First-principles data

Within DD-r2SCANH, rock-salt magnesium selenide is found to have a calculated energy band gap of 3.39 eV. Experimentally, MgSe (zinc blende, F-43m) has a band gap of 4.05 eV (300 K).
GaSiSrZn2 (space group I4mm) (+2.4% strain along [100], no Poisson relaxation) was studied in optB86b-vdW, where its calculated energy band gap equals 0.00 eV.
magnesium aluminum oxide spinel was studied in SCAN, where its calculated energy band gap equals 6.17 eV.
BrI5KNa2Y (space group P1) was studied in DFT (PBEsol), where its isotropic shear modulus μ (Hill approximation) equals 4.55 GPa, its E_Hill equals 11.78 GPa, its Poisson's ratio (Hill) equals 0.293, its polycrystalline longitudinal elastic wave velocity v_l equals 2.053 km s⁻¹ and its v_t (polycrystal) equals 1.111 km s⁻¹.
Within r2SCAN+D3(BJ), calcium metagermanate perovskite (space group Pnma) (-0.5% uniaxial deformation along [001]) is found to have a strain-induced change in total energy of 0.221 meV/atom and a uniaxial stress (tension positive) of -1.379 GPa.
Within hybrid DFT (HSE06), Mo3NbV2 (space group C2/m) is found to have a density of states within about 0.2 eV of the Fermi energy of 0.667 states/eV per atom.
Within PET-OMAD-S (machine-learned potential), Cl6KMgRh (space group P312) (remark: without LO-TO splitting) is found to have a highest phonon wavenumber at q = 0 (without LO–TO splitting) of 331 1/cm.
Within MACE-MPA-0 (machine-learned potential), Pb3Hg2SeTe4 (space group R-3m) (remark: without LO-TO splitting) is found to have a highest phonon wavenumber at q = 0 (without LO–TO splitting) of 116 1/cm.